{"compound": "Ru(0001)-(2×2) with 0.25 ML of O in hcp sites", "system": "C atom (in C2H6NSi; bonded to 3 H and N; one of 2 alike) of reacted SiH3(NMe2) (split into C2H7NSi (on Ru) and 2 × H (on Ru)), coverage 0.99 per nm²", "method": "r²SCAN ΔSCF on r²SCAN+rVV10 geometries", "remark": "not checked against measurements; other products may be lower; the hole is probably overscreened in this small cell", "core-level C 1s binding-energy shift (relative to C bonded to 3 H and N in gaseous SiH3(NMe2), after adding the adsorbate-free surface's work function) [eV]": -0.41, "final-state (screening) part of the C 1s shift (relative to C bonded to 3 H and N in gaseous SiH3(NMe2), after adding the adsorbate-free surface's work function) [eV]": -1.64}
{"compound": "α-cristobalite SiO2(101) surface with 4.9 single silanol groups per nm²", "system": "C atom (in C8H19MoN2; bonded to N and 3 C; one of 2 alike) of the adsorbed product of the step O-Mo(NtBu)2(NMe2)* → O-MoH(NtBu)2* + MeN=CH2 (earlier: Mo(NtBu)2(NMe2)2 binds at O-H and loses NMe2 as HNMe2), coverage 0.61 per nm²", "method": "HSE06 ΔSCF on r²SCAN+rVV10 geometries", "remark": "not checked against measurements; the product may have lower forms", "core-level C 1s binding-energy shift (relative to C bonded to N and 3 C in gaseous Mo(NtBu)2(NMe2)2) [eV]": 0.17}
{"compound": "bare α-Al2O3(0001)", "system": "C atom (bonded to 2 H, C and S) of intact adsorbed EtSH, coverage 0.73 per nm²", "method": "PBEsol ΔSCF on r²SCAN+rVV10 geometries", "remark": "not checked against measurements", "core-level C 1s binding-energy shift (relative to C bonded to 2 H, C and S in gaseous EtSH) [eV]": -0.29}
{"compound": "clean Mo(110)", "system": "C atom (in CH3; bonded to 3 H, and to 3 Mo of the surface) of the adsorbed product of the step Pt(MeCp)Me3 → Pt(MeCp)Me2* + Me*, coverage 0.89 per nm²", "method": "r²SCAN ΔSCF on r²SCAN+rVV10 geometries", "remark": "not checked against measurements; the product may have lower forms", "core-level C 1s binding-energy shift (relative to C bonded to 3 H and C in gaseous Pt(MeCp)Me3, after adding the adsorbate-free surface's work function) [eV]": -2.06, "initial-state part of the C 1s shift (relative to C bonded to 3 H and C in gaseous Pt(MeCp)Me3, after adding the adsorbate-free surface's work function) [eV]": 1.31, "final-state (screening) part of the C 1s shift (relative to C bonded to 3 H and C in gaseous Pt(MeCp)Me3, after adding the adsorbate-free surface's work function) [eV]": -3.37}
{"compound": "clean (001)-oriented monoclinic HfO2 surface", "system": "C atom (in C5H7O2; bonded to H and 2 C) of reacted acetylacetone (enol) (split into C5H7O2 (on Hf) and H (on O)), coverage 0.95 per nm²", "method": "r²SCAN ΔSCF on r²SCAN+rVV10 geometries", "remark": "not checked against measurements; the surface is metastable, as it has a lower form; other products may be lower", "C 1s XPS chemical shift vs. C bonded to H and 2 C in the free acetylacetone (Hacac) molecule [eV]": 0.39, "initial-state part of the C 1s shift (relative to C bonded to H and 2 C in gaseous Hacac) [eV]": 1.59, "final-state (screening) part of the C 1s shift (relative to C bonded to H and 2 C in gaseous Hacac) [eV]": -1.20}